Calculated properties

4H-silicon carbide, magnesium-aluminum pair (Mg_Si–Al_Si), 4H polytype, charge 0, spin 3/2, on the hexagonal site of Si and the quasi-cubic site of Si, about Cs symmetry, nucleus: Mg with 4 C at 2.10 to 2.13 Å, part of the defect, 2.1 Å from the atom with the most spin by r2SCAN on HSE06 geometries (remark: the isotropic part lacks core polarization) => ²⁵Mg isotropic hyperfine coupling constant 5.17 MHz, b(²⁵Mg) = (A∥ − a)/2 -0.43 MHz
gaseous Rh(CH3C(O)O)Cl2 by ωB97M-V//ωB97X-D3(BJ) => spin multiplicity M of the ground electronic state 3
amorphous indium gallium oxide with an atomic In:Ga ratio of 1:2, H atom (of a hydroxyl; nearest O at 0.976 and 2.17 Å; its O has Ga at 1.87 Å (which has 4 O), Ga at 1.96 Å (6 O)) at interstitial H (charge +1; as a hydroxyl; nearest metals Ga at 2.4 Å, Ga at 2.5 Å, In at 3.0 Å, Ga at 3.2 Å and Ga at 3.3 Å) by r2SCAN (remark: such values missed their lab check, which had only other elements; a learned potential made the glass; includes a lasting rearrangement of the glass) => ²H QCC (C_Q) 0.264 MHz, η_Q 0.06
calcium fluoride (space group Fm3̄m, cubic), hydrogen-lanthanum pair (Hᵢ–La_Ca), charge 0, C4v symmetry, local vibrational mode: the highest of 2, mainly a stretch of La-H by HSE06 at r2SCAN's lattice => harmonic frequency 1097 1/cm
the reactant complex of the gas-phase oxidative addition Co(CO)3 + HBr → CoHBr(CO)3, doublet by PBE0-D3(BJ)//ωB97X-D3(BJ) (remark: not checked against measurements) => enthalpy change from the free reactants at 298 K -23.3 kJ mol⁻¹
Ag solute atom in the Σ7 (321)/[1̄11] symmetric tilt GB in face-centred cubic Ir, solute coverage of one atom per 0.83 nm² by r2SCAN (remark: only its sign was checked against measurements) => free-surface minus interface segregation energy per solute atom (Rice-Wang, negative = embrittling), with the most stable site on either fracture surface -1.90 eV, segregation-induced change in ideal work of fracture per unit area, solute at its most stable site on either fracture surface -0.37 J m⁻²
oxygen vacancy with an added nitrogen atom near the interface of amorphous Al₂O₃ deposited on β-Ga₂O₃(2̄01), distance from interface 1 into the amorphous Al₂O₃: 1.1 Å by r2SCAN (remark: one site in one model; not checked against measurements) => N binding energy at fixed charge state q = +1 (free-atom reference, positive = bound) 5.00 eV, N binding energy at fixed charge state q = 0 (free-atom reference, positive = bound) 6.78 eV, binding energy (positive if bound) relative to a free N atom (Fermi level at the CBM of β-Ga2O3) 7.54 eV
hydroxylated α-Al₂O₃(11̄02) slab bearing 4.1 terminal and 4.1 bridged OH per square nanometer of surface, band of the O-H stretch of hydrogen-bonded OH bonded to three Al (3 modes per cell) at the reacting site before the step O-H* + SiMe3(NMe2) → O-SiMe3* + HNMe2, slab model with a cell area of 1.2 nm² by r2SCAN+rVV10 (remark: such values missed their lab check in r2SCAN+rVV10) => min. harmonic freq. in the band 2857 1/cm, harmonic frequency ω of the band's highest-frequency mode 2866 1/cm
W(110), with half a layer of O in threefold hollows (2×1), recoil ejection of O from the surface, kick 50° from the outward normal at a random open azimuth to the O atom, which has 3 O-W bonds to the surface and is outermost, 1.13 nm² cell at 0 K, one trajectory after a recoil of 9.075 eV by r2SCAN molecular dynamics => pull-back force on O at 8.17 fs 4.02 eV/Å, pull-back force on O at 20.85 fs 1.24 eV/Å, pull-back force on O at 38.23 fs 0.36 eV/Å, pull-back force on O at 60.04 fs -0.21 eV/Å, pull-back force on O at 77.02 fs 0.07 eV/Å, pull-back force on O at 97.14 fs -0.02 eV/Å
unmodified AlN (101̄0) surface, ordered monolayer of the phosphonic acid C11H23O3P (R-PO(OH)2 → RPO3H* + H*, R = undec-10-enyl, H* on a surface anion), molecular coverage 2.59 nm⁻², 2 per periodic cell by r2SCAN+rVV10 on rev-vdW-DF2 geometries (remark: not checked against measurements; protons moved, so the layer isn't quite the equation's product) => grafting energy per molecule from the vapour onto the ungrafted surface (favourable when negative) -7.61 eV
wurtzite Zn0.67Mg0.33O with Sc on 8.33% of the cation sites and compensating vacancies on 4.17% of the cation sites, stress-free, one quasi-random Zn26Mg16Sc4O48 cell, single domain by r2SCAN+rVV10 => clamped-ion elastic modulus C33 264 GPa
α-cristobalite SiO2(101) with 4.9 single silanols per nm², reaction O-H* + Si(OEt)4 + H2O → O-Si(OEt)3* + EtOH + H2O (first ligand exchange), 1.63 nm² cell by RPBE//r2SCAN+rVV10 (remark: r2SCAN+rVV10 missed its lab check on barriers; a higher saddle may lie on the way) => reaction barrier with respect to the adsorbed initial state 1.49 eV, transition-state energy relative to the separated reactants 1.29 eV, E_a,rev (from adsorbed products) 1.75 eV